First-principles data

## amorphous InGaZnO4, O atom (of a hydroxyl; neighbours Ga at 1.86 Å (which has 5 O), In at 2.17 Å (6 O); H at 1.035 Å; 1.03 Å from the defect) at interstitial H (charge +1; as a hydroxyl; nearest metals Ga at 2.3 Å, Zn at 2.6 Å, In at 2.8 Å, In at 2.9 Å and In at 3.0 Å), 1 eV broadening, energy scale calibrated to ZnO's measured peak
LAK with a full core hole on r²SCAN geometries results
remark: such values missed their lab check; a learned potential made the glass; includes a lasting rearrangement of the glass
oxygen K-edge photoabsorption onset (defined by σ reaching 0.25 Mb): 533.31 eV
O K-edge XAS centroid (528–548 eV): 539.67 eV
energy of the 1st of 2 peaks in the oxygen K-edge X-ray absorption spectrum: 536.1 eV
position of the 2nd of 2 oxygen K-edge absorption peaks: 540.1 eV

## a-InZnO (In:Zn = 1:1), O atom (neighbours Zn at 2.06 Å (which has 4 O), Zn at 2.07 Å (5 O), In at 2.07 Å (5 O), In at 2.19 Å (5 O); 2.52 Å from the defect) at an O vacancy (charge +2; the missing O was bonded to 3 In and 1 Zn; nearest metals Zn at 2.1 Å, In at 2.4 Å, In at 2.6 Å, In at 2.7 Å and Zn at 2.8 Å), 1 eV broadening, energy scale calibrated to ZnO's measured peak
r²SCAN with half a core hole results
remark: such values missed their lab check; a learned potential made the glass
oxygen K-edge photoabsorption onset (defined by σ reaching 0.25 Mb): 531.51 eV
O K-edge XAS centroid (528–548 eV): 538.59 eV
energy of the 1st of 4 peaks in the oxygen K-edge X-ray absorption spectrum: 534.7 eV
position of the 2nd of 4 oxygen K-edge absorption peaks: 538.6 eV
O K-edge absorption peak energy (3rd of 4 peaks): 542.6 eV
O K-edge XANES peak energy (peak 4 of 4): 545.8 eV

## a-InGaO (In:Ga = 1:1), random O atom, defect-free
LAK with a full core hole on r²SCAN geometries results
remark: such values missed their lab check; a learned potential made the glass
O K-edge XAS onset energy averaged over 32 sites (at a cross section of 0.25 Mb, broadened by 1 eV, aligned to the experimental ZnO peak): 532.01 eV
min E_onset of the O K edge (32 sites, σ_abs = 0.25 Mb, broadening 1 eV, aligned to exp. ZnO peak): 530.95 eV
32-site maximum of the O K-shell photoabsorption threshold Eth (0.25 Mb crossing, 1 eV smearing, calibrated to the experimental ZnO peak position): 532.84 eV
standard deviation (1σ) of the O K-edge absorption onset over 32 sites: 0.49 eV
photon energy at which the O K-edge cross-section first reaches 0.25 Mb, averaged over the 7 sites bonded to 2 In and 1 Ga (1 eV broadening, calibrated to the measured ZnO peak): 531.72 eV
photon energy at which the O K-edge cross-section first reaches 0.25 Mb, averaged over the 6 sites bonded to 2 In and 2 Ga (1 eV broadening, calibrated to the measured ZnO peak): 532.34 eV

## amorphous phase of In-Ga-Zn-O with 4:2:3 cation stoichiometry, O atom (neighbours Zn at 1.99 Å (which has 4 O), In at 2.20 Å (5 O), In at 2.21 Å (6 O), In at 2.28 Å (6 O)), defect-free, quenched sample 4, 1 eV broadening, energy scale calibrated to ZnO's measured peak
r²SCAN with a full core hole results
remark: such values missed their lab check; a learned potential made the glass
oxygen K-edge photoabsorption onset (defined by σ reaching 0.25 Mb): 531.42 eV
O K-edge XAS centroid (528–548 eV): 538.21 eV
energy of the 1st of 4 peaks in the oxygen K-edge X-ray absorption spectrum: 532.8 eV
position of the 2nd of 4 oxygen K-edge absorption peaks: 535.2 eV
O K-edge absorption peak energy (3rd of 4 peaks): 537.4 eV
O K-edge XANES peak energy (peak 4 of 4): 540.0 eV

## a-InZnO (In:Zn = 1:3), O atom (of a hydroxyl; neighbours Zn at 2.03 Å (which has 4 O), Zn at 2.04 Å (4 O), Zn at 2.09 Å (4 O); H at 1.003 Å; 1.0 Å from the defect) at interstitial H (charge +1; as a hydroxyl; nearest metals Zn at 2.3 Å, Zn at 2.4 Å, Zn at 2.4 Å, Zn at 2.6 Å and Zn at 2.6 Å), 1 eV broadening, energy scale calibrated to ZnO's measured peak
r²SCAN with half a core hole results
remark: such values missed their lab check; a learned potential made the glass
oxygen K-edge photoabsorption onset (defined by σ reaching 0.25 Mb): 533.63 eV
O K-edge XAS centroid (528–548 eV): 540.16 eV
oxygen K-shell absorption peak energy Ep (only peak): 540.6 eV

## amorphous In-Ga-Zn oxide (In:Ga:Zn = 1:1:2), O atom (neighbours Zn at 1.90 Å (which has 4 O), In at 2.10 Å (6 O), In at 2.21 Å (6 O)), defect-free, quenched sample 1, 1 eV broadening, energy scale calibrated to ZnO's measured peak
r²SCAN with half a core hole results
remark: such values missed their lab check; a learned potential made the glass
oxygen K-edge photoabsorption onset (defined by σ reaching 0.25 Mb): 530.92 eV
O K-edge XAS centroid (528–548 eV): 538.23 eV
energy of the 1st of 3 peaks in the oxygen K-edge X-ray absorption spectrum: 533.6 eV
position of the 2nd of 3 oxygen K-edge absorption peaks: 537.7 eV
O K-edge absorption peak energy (3rd of 3 peaks): 545.4 eV

## amorphous phase of In-Ga-Zn-O with 10:1:1 cation stoichiometry, O atom (neighbours Ga at 1.92 Å (which has 5 O), In at 2.05 Å (5 O), In at 2.13 Å (5 O)), defect-free, quenched sample 2, 1 eV broadening, energy scale calibrated to ZnO's measured peak
r²SCAN with a full core hole results
remark: such values missed their lab check; a learned potential made the glass
oxygen K-edge photoabsorption onset (defined by σ reaching 0.25 Mb): 531.54 eV
O K-edge XAS centroid (528–548 eV): 538.61 eV
energy of the 1st of 4 peaks in the oxygen K-edge X-ray absorption spectrum: 534.1 eV
position of the 2nd of 4 oxygen K-edge absorption peaks: 537.0 eV
O K-edge absorption peak energy (3rd of 4 peaks): 540.5 eV
O K-edge XANES peak energy (peak 4 of 4): 546.0 eV

## amorphous phase of In-Ga-Zn-O with 4:1:1 cation stoichiometry, O atom (neighbours Ga at 1.82 Å (which has 4 O), In at 2.11 Å (6 O), In at 2.34 Å (6 O)), defect-free, quenched sample 3, 1 eV broadening, energy scale calibrated to ZnO's measured peak
r²SCAN with half a core hole results
remark: such values missed their lab check; a learned potential made the glass
oxygen K-edge photoabsorption onset (defined by σ reaching 0.25 Mb): 531.31 eV
O K-edge XAS centroid (528–548 eV): 538.52 eV
energy of the 1st of 3 peaks in the oxygen K-edge X-ray absorption spectrum: 533.4 eV
position of the 2nd of 3 oxygen K-edge absorption peaks: 537.8 eV
O K-edge absorption peak energy (3rd of 3 peaks): 546.1 eV

## amorphous phase of In-Ga-Zn-O with 1:3:6 cation stoichiometry, O atom (neighbours Ga at 1.78 Å (which has 4 O), Ga at 1.80 Å (4 O), Zn at 2.16 Å (5 O)), defect-free, quenched sample 2, 1 eV broadening, energy scale calibrated to ZnO's measured peak
r²SCAN with half a core hole results
remark: such values missed their lab check; a learned potential made the glass
oxygen K-edge photoabsorption onset (defined by σ reaching 0.25 Mb): 532.60 eV
O K-edge XAS centroid (528–548 eV): 539.56 eV
energy of the 1st of 5 peaks in the oxygen K-edge X-ray absorption spectrum: 534.4 eV
position of the 2nd of 5 oxygen K-edge absorption peaks: 537.0 eV
O K-edge absorption peak energy (3rd of 5 peaks): 540.0 eV
O K-edge XANES peak energy (peak 4 of 5): 543.4 eV

## non-crystalline In2O3, O atom (neighbours In at 2.03 Å (which has 5 O), In at 2.19 Å (6 O), In at 2.21 Å (6 O), In at 2.22 Å (5 O); 2.58 Å from the defect) at an O vacancy (charge +2; the missing O was bonded to 4 In; nearest metals In at 1.9 Å, In at 2.3 Å, In at 2.6 Å, In at 2.8 Å and In at 3.0 Å), 1 eV broadening, energy scale calibrated to ZnO's measured peak
r²SCAN with half a core hole results
remark: such values missed their lab check; a learned potential made the glass
oxygen K-edge photoabsorption onset (defined by σ reaching 0.25 Mb): 531.99 eV
O K-edge XAS centroid (528–548 eV): 538.12 eV
energy of the 1st of 3 peaks in the oxygen K-edge X-ray absorption spectrum: 534.6 eV
position of the 2nd of 3 oxygen K-edge absorption peaks: 536.7 eV
O K-edge absorption peak energy (3rd of 3 peaks): 540.4 eV

## amorphous phase of In-Ga-Zn-O with 2:2:1 cation stoichiometry, O atom (of a hydroxyl; neighbours Zn at 2.00 Å (which has 4 O), In at 2.18 Å (6 O); H at 0.976 Å; 0.98 Å from the defect) at interstitial H (charge +1; as a hydroxyl; nearest metals Zn at 2.4 Å, Zn at 2.4 Å, In at 2.7 Å, In at 3.4 Å and Ga at 3.5 Å), 1 eV broadening, energy scale calibrated to ZnO's measured peak
LAK with a full core hole on r²SCAN geometries results
remark: such values missed their lab check; a learned potential made the glass
oxygen K-edge photoabsorption onset (defined by σ reaching 0.25 Mb): 533.13 eV
O K-edge XAS centroid (528–548 eV): 538.94 eV
energy of the 1st of 3 peaks in the oxygen K-edge X-ray absorption spectrum: 535.6 eV
position of the 2nd of 3 oxygen K-edge absorption peaks: 538.2 eV
O K-edge absorption peak energy (3rd of 3 peaks): 542.2 eV

## amorphous In-Ga-Zn oxide (In:Ga:Zn = 2:1:1), O atom (neighbours In at 2.03 Å (which has 6 O), In at 2.06 Å (5 O), In at 2.16 Å (6 O)), defect-free, quenched sample 4, 1 eV broadening, energy scale calibrated to ZnO's measured peak
r²SCAN with half a core hole results
remark: such values missed their lab check; a learned potential made the glass
oxygen K-edge photoabsorption onset (defined by σ reaching 0.25 Mb): 531.11 eV
O K-edge XAS centroid (528–548 eV): 538.33 eV
energy of the 1st of 3 peaks in the oxygen K-edge X-ray absorption spectrum: 533.2 eV
position of the 2nd of 3 oxygen K-edge absorption peaks: 535.3 eV
O K-edge absorption peak energy (3rd of 3 peaks): 538.0 eV

## amorphous In-Ga-Zn oxide (In:Ga:Zn = 1:3:2), O atom (neighbours Ga at 1.85 Å (which has 4 O), Ga at 1.89 Å (4 O), Ga at 1.96 Å (5 O)), defect-free, quenched sample 4, 1 eV broadening, energy scale calibrated to ZnO's measured peak
LAK with a full core hole on r²SCAN geometries results
remark: such values missed their lab check; a learned potential made the glass
oxygen K-edge photoabsorption onset (defined by σ reaching 0.25 Mb): 532.94 eV
O K-edge XAS centroid (528–548 eV): 538.73 eV
energy of the 1st of 2 peaks in the oxygen K-edge X-ray absorption spectrum: 535.5 eV
position of the 2nd of 2 oxygen K-edge absorption peaks: 537.2 eV

## a-InGaO (In:Ga = 3:1), O atom (neighbours Ga at 1.83 Å (which has 4 O), Ga at 1.87 Å (4 O), In at 2.27 Å (6 O); 2.13 Å from the defect) at an O vacancy (charge +2; the missing O was bonded to 1 In and 2 Ga; nearest metals Ga at 2.0 Å, Ga at 2.1 Å, In at 2.2 Å, Ga at 3.2 Å and In at 3.2 Å), 1 eV broadening, energy scale calibrated to ZnO's measured peak
LAK with a full core hole on r²SCAN geometries results
remark: such values missed their lab check; a learned potential made the glass
oxygen K-edge photoabsorption onset (defined by σ reaching 0.25 Mb): 532.01 eV
O K-edge XAS centroid (528–548 eV): 538.46 eV
energy of the 1st of 2 peaks in the oxygen K-edge X-ray absorption spectrum: 534.7 eV
position of the 2nd of 2 oxygen K-edge absorption peaks: 539.8 eV

## amorphous phase of In-Ga-Zn-O with 1:2:1 cation stoichiometry, O atom (neighbours Ga at 1.85 Å (which has 4 O), Ga at 1.85 Å (4 O), Ga at 2.04 Å (6 O); 2.68 Å from the defect) at an O vacancy (charge +2; the missing O was bonded to 2 In and 1 Ga; nearest metals In at 2.4 Å, Ga at 2.6 Å, Ga at 2.8 Å, In at 3.0 Å and Ga at 3.2 Å), 1 eV broadening, energy scale calibrated to ZnO's measured peak
LAK with a full core hole on r²SCAN geometries results
remark: such values missed their lab check; a learned potential made the glass
oxygen K-edge photoabsorption onset (defined by σ reaching 0.25 Mb): 532.43 eV
O K-edge XAS centroid (528–548 eV): 538.72 eV
energy of the 1st of 3 peaks in the oxygen K-edge X-ray absorption spectrum: 535.4 eV
position of the 2nd of 3 oxygen K-edge absorption peaks: 538.0 eV
O K-edge absorption peak energy (3rd of 3 peaks): 543.1 eV

## amorphous In-Ga-Zn oxide (In:Ga:Zn = 3:1:2), O atom (of a hydroxyl; neighbours In at 2.13 Å (which has 5 O), In at 2.16 Å (6 O); H at 0.973 Å; 0.97 Å from the defect) at interstitial H (charge +1; as a hydroxyl; nearest metals In at 2.6 Å, In at 2.7 Å, Ga at 2.9 Å, In at 3.0 Å and Ga at 3.1 Å), 1 eV broadening, energy scale calibrated to ZnO's measured peak
LAK with a full core hole on r²SCAN geometries results
remark: such values missed their lab check; a learned potential made the glass
oxygen K-edge photoabsorption onset (defined by σ reaching 0.25 Mb): 533.57 eV
O K-edge XAS centroid (528–548 eV): 539.03 eV
oxygen K-shell absorption peak energy Ep (only peak): 536.8 eV